Calculated properties

Calculations on an O atom (bonded to H and Si, and to Ru of the surface) of intact adsorbed SiMe3(OH) on bare RuAl(110) (coverage 1.00 per nm²) with r2SCAN on r2SCAN+rVV10 geometries yield a ground-state Bader charge of O of -1.44 e, a final-state Bader charge of O, including the core-hole charge of -0.98 e and a ΔN_Bader of the adsorbate (core-hole state minus ground state, overestimates charge transfer) of 0.42.
With r2SCAN on r2SCAN+rVV10 geometries, we obtain for an O atom (in C2H7OSi; bonded to H and Si; accepting an H bond from O, donating an H bond to O) of the adsorbed product of the step O-SiMe2(NMe2)* + H2O → O-SiMe2(OH)* + HNMe2 (earlier: SiMe2(NMe2)2 binds at O-H and loses NMe2 as HNMe2) on hydroxylated α-Al2O3(0001), with 15.3 bridging OH per nm² (coverage 0.73 per nm²) (remark: the product may have lower forms) a ground-state Bader charge of O of -1.47 e, a final-state Bader charge of O, including the core-hole charge of -0.86 e and a ΔN_Bader of the adsorbate (core-hole state minus ground state, overestimates charge transfer) of 0.16.
Calculations on V_O-Y_Hf in HfZrO4 (Pc) (polar orthorhombic phase, Hf and Zr in alternate (001) planes, charge +1, on the O site with 2 Hf at 2.04 to 2.13 Å and 1 Zr at 2.17 Å, atom: O with 2 Zr at 2.12 to 2.24 Å, 1 Hf at 2.17 Å and 1 Y at 2.27 Å, 2.3 Å from the defect) with r2SCAN yield a ground-state Bader charge of O of -1.36 e and a change in O Bader charge relative to the perfect crystal of -0.02 e.
With r2SCAN on r2SCAN+rVV10 geometries, we obtain for an O atom (in C12H27HfO3; bonded to C and Hf) of the adsorbed product of the step O-H* + Hf(OtBu)4 → O-Hf(OtBu)3* + tBuOH on hydroxylated (-111) surface of monoclinic HfO2 with 2.3 terminal and 2.3 bridging OH groups per nm² (adsorbate coverage of 0.76 per nm²) (remark: the product may have lower forms) a ground-state Bader charge of O of -1.23 e, a final-state Bader charge of O, including the core-hole charge of -0.72 e and a ΔN_Bader of the adsorbate (core-hole state minus ground state, overestimates charge transfer) of 0.19.
Calculations on an O atom (bonded to 4 Hf at 2.08 to 2.49 Å; 3.6 Å from the defect's centre; 4.1 Å into the amorphous HfO2 from the electrode's outer plane) at interstitial N (2.1 Å into the amorphous HfO2 from the electrode's outer plane) in a stack of junction of amorphous HfO2 and amorphous SiO2 between TiN(001) slabs with its oxygen content raised by 1.7 atoms per square nanometer with r2SCAN (remark: one small model of the interface; includes a wider rearrangement of the stack) yield a ground-state Bader charge of O of -1.36 e and an increase in electron population on the core-hole atom from states within about 1 eV of the Fermi energy of 0.00.
With r2SCAN, we obtain for V_O-V_O in alpha-quartz SiO2 (P3221) (charge 0, atom: O with 2 Si at 1.61 Å, 5.3 Å from the defect) (remark: the vacancy's electrons may be shared out unevenly) a ground-state Bader charge of O of -1.62 e and a change in O Bader charge relative to the perfect crystal of 0.00 e.
Calculations on H_i-F_O in C-type Sc2O3 (in the q = 0 charge state) with r2SCAN yield a ⟨q_Bader⟩ over 2 O atoms at 5.1 Å from the defect centre of -1.38 e, a net Bader charge of one oxygen atom located 5.6 Å from the centre of the defect of -1.38 e and a net Bader charge of one scandium atom located 6.1 Å from the centre of the defect of 2.08 e.
Calculations on a Be_In center in bixbyite In2O3 (Ia-3) (charge -1, on the In site with 6 O at 2.13 to 2.23 Å, atom: O with 3 In at 2.06 to 2.14 Å, 3.1 Å from the defect) with r2SCAN yield a ground-state Bader charge of O of -1.26 e and a change in O Bader charge relative to the perfect crystal of 0.03 e.
Calculations on an O atom (bonded to H and C, and to Ga of the surface; donating an H bond to O) of intact adsorbed hexafluoroacetylacetone (enol) on pristine surface of amorphous InGaZnO4 (adsorbate coverage of 0.86 per nm²) with r2SCAN on r2SCAN+rVV10 geometries (remark: one small patch, and a learned potential made the glass; at best metastable, as a reacted form is lower; a bond of the surface opens) yield a ground-state Bader charge of O of -1.18 e, a final-state Bader charge of O, including the core-hole charge of -0.71 e and a ΔN_Bader of the adsorbate (core-hole state minus ground state, overestimates charge transfer) of 0.29.
Calculations on N on O's site next to a vacancy of La in hexagonal La2O3 (P-3m1) (charge +2, on the O site with 4 La at 2.37 to 2.45 Å, atom: O with 1 N at 1.26 Å and 3 La at 2.80 to 2.88 Å, 1.3 Å from the defect) with r2SCAN yield a ground-state Bader charge of O of -0.70 e.
With r2SCAN, we obtain for an O_i center in TiSi2 (Fddd) (most stable position, O coordination: 2 Si + 1 Ti) a Bader charge on O of -1.68 e and a QTAIM atomic basin volume of O of 10.1 Å³.
With r2SCAN, we obtain for O_i-Al_Ga in monoclinic Ga2O3 (net charge -2, at the Ga lattice position having 6 O atoms 1.94 to 2.08 Å away) a net Bader charge of one oxygen atom located 0.6 Å from the centre of the defect of -1.41 e, a net Bader charge of one gallium atom located 1.7 Å from the centre of the defect of 1.97 e, a net Bader charge of one gallium atom located 2.0 Å from the centre of the defect of 1.94 e, a net Bader charge of one oxygen atom located 2.0 Å from the centre of the defect of -1.34 e, a q_Bader(O) at 2.5 Å from the defect centre (mean of 2 atoms, lower-valued of 2 distinct sets there) of -1.39 e and an O QTAIM charge (single atom, 2.5 Å from the defect centre, higher-valued of 2 site types there) of -1.30 e.
Calculations on a Bi_Zn center in wurtzite ZnO (P63mc) (in the q = +1 charge state) with r2SCAN yield a ⟨q_Bader⟩ over 4 O atoms at 2.2 Å from the defect centre of -1.25 e, a net Bader charge of one oxygen atom located 3.1 Å from the centre of the defect of -1.29 e and a ⟨q_Bader⟩ over 10 Zn atoms at 3.3 Å from the defect centre of 1.27 e.
With r2SCAN, we obtain for H_i-Y_Ti in anatase TiO2 (I41/amd) (in the q = 0 charge state) a net Bader charge of one oxygen atom located 1.1 Å from the centre of the defect of -1.35 e, a ⟨q_Bader⟩ over 3 O atoms at 2.3 Å from the defect centre of -1.20 e, a ⟨q_Bader⟩ over 2 Ti atoms at 2.5 Å from the defect centre of 2.30 e, a ⟨q_Bader⟩ over 2 O atoms at 2.8 Å from the defect centre of -1.19 e, a ⟨q_Bader⟩ over 2 O atoms at 3.2 Å from the defect centre of -1.19 e and a net Bader charge of one oxygen atom located 3.5 Å from the centre of the defect of -1.19 e.
Calculations on an O atom (in C5CrO5; bonded to C, and to Si of the surface) of reacted Cr(CO)6 (split into C5CrO5 (on Ni and Si) and CO (on Ni)) on bare Pnma-NiSi(010) (shortest cell edge along b) (adsorbate coverage of 0.89 per nm²) with r2SCAN on r2SCAN+rVV10 geometries (remark: the thin slab distorts; the surface is metastable, as it has a lower form; other products may be lower) yield a ground-state Bader charge of O of -1.37 e, a final-state Bader charge of O, including the core-hole charge of -0.86 e and a ΔN_Bader of the adsorbate (core-hole state minus ground state, overestimates charge transfer) of 0.69.
Calculations on Ta on Sn's site in rutile SnO2 (P42/mnm) (charge +1) with r2SCAN yield a ⟨q_Bader⟩ over 6 O atoms at 2.0 Å from the defect centre of -1.26 e, a ⟨q_Bader⟩ over 2 Sn atoms at 3.2 Å from the defect centre of 2.58 e, a ⟨q_Bader⟩ over 4 O atoms at 3.6 Å from the defect centre of -1.28 e and a ⟨q_Bader⟩ over 3 Sn atoms at 3.7 Å from the defect centre of 2.58 e.